Simulation summary

| formula | system | theory | remark | thermodynamic threshold energy at 0 K [eV] |
|---|---|---|---|---|
| gas-phase dissociative electron attachment e⁻ + Li(MeCp) → Li⁻ + MeCp | - | B2GP-PLYP-D3(BJ)//ωB97X-D3(BJ) | not checked against measurements | 3.06 |
| gas-phase dissociative electron attachment e⁻ + CuCp(CNMe) → Cu(CNMe)⁻ (as loosely held pieces) + Cp | CNMe: methyl isocyanide | ωB97M-V//ωB97X-D3(BJ) | not checked against measurements | 2.84 |
| H atom elimination from AlH3(CO) upon gas-phase electron capture to leave the AlH2(CO)⁻ anion | - | ωB97M-V//ωB97X-D3(BJ) | not checked against measurements | 2.31 |
| the gas-phase dissociative ionization e⁻ + AsH2(OEt) → AsH(OEt)⁺ + H + 2 e⁻ | - | B2GP-PLYP-D3(BJ)//ωB97X-D3(BJ) | not checked against measurements | 10.62 |
| Co(CO)(NO)⁻ + PF3 channel of dissociative attachment to Co(CO)(NO)(PF3) in the gas phase | - | B2GP-PLYP-D3(BJ)//ωB97X-D3(BJ) | not checked against measurements | 0.00 |
| the gas-phase dissociative electron attachment e⁻ + In(NCO)3 → In(NCO)2 + NCO⁻ | - | PBE0-D3(BJ)//ωB97X-D3(BJ) | not checked against measurements | 0.02 |
| gas-phase ion-pair formation e⁻ + ZnMe(Me-amd) → ZnMe⁺ + Me-amd⁻ + e⁻ | Me-amd: N,N'-dimethylacetamidinato | B2GP-PLYP-D3(BJ)//ωB97X-D3(BJ) | not checked against measurements | 9.24 |
| gas-phase dissociative electron attachment e⁻ + Mg(NH2)(OtBu) → Mg(OtBu) + NH2⁻ | - | r²SCAN-D4//ωB97X-D3(BJ) | not checked against measurements | 2.76 |
| gas-phase reaction of B(SH) with a free electron to produce B and the SH⁻ anion | - | PBE0-D3(BJ)//ωB97X-D3(BJ) | not checked against measurements | 1.92 |
| the gas-phase dissociative electron attachment e⁻ + Zr(NH2)2(NMe2) → Zr(NH2)(NMe2)⁻ + NH2 | - | CCSD(T)//ωB97X-D3(BJ) | not checked against measurements | 3.95 |
| gas-phase ion-pair formation e⁻ + SiEt2Cl2 → SiEtCl2⁻ + C2H5⁺ + e⁻ | - | B2GP-PLYP-D3(BJ)//ωB97X-D3(BJ) | not checked against measurements | 9.71 |
| gas-phase dissociative ionization e⁻ + iPrNH2 → NHiPr + H⁺ + 2 e⁻ | parent molecule: isopropylamine | r²SCAN-D4//ωB97X-D3(BJ) | - | 17.63 |